{"formula": "Nb", "sg": "#229", "case": "diffusion of interstitial Cu", "xc": "optB86b-vdW on r2SCAN geometries", "remark": "the same calculation in r2SCAN missed its lab check", "energy of the highest saddle above the substitutional guest [eV]": 2.64}
{"formula": "Zr", "sg": "#194", "case": "diffusion of interstitial Ag", "xc": "RPBE on r2SCAN geometries", "remark": "the same calculation in r2SCAN missed its lab check", "energy of the highest saddle above the substitutional guest [eV]": 2.52}
{"formula": "Hf", "sg": "P63/mmc", "case": "Co migration by the interstitial mechanism", "xc": "r2SCAN", "remark": "this method missed its lab check; a lower path may be missing", "energy of the highest saddle above the substitutional guest [eV]": 0.76}
{"formula": "Ta", "sg": "Im-3m", "case": "Co migration by the interstitial mechanism", "xc": "r2SCAN", "remark": "this method missed its lab check", "energy of the highest saddle above the substitutional guest [eV]": 2.50}
{"formula": "W", "sg": "#223", "case": "diffusion of interstitial Ru", "xc": "PBEsol on r2SCAN geometries", "remark": "the same calculation in r2SCAN missed its lab check", "energy of the highest saddle above the substitutional guest [eV]": 7.40}
{"formula": "Ti", "sg": "#194", "case": "diffusion of interstitial Si", "xc": "optB86b-vdW on r2SCAN geometries", "remark": "the same calculation in r2SCAN missed its lab check", "energy of the highest saddle above the substitutional guest [eV]": 2.54}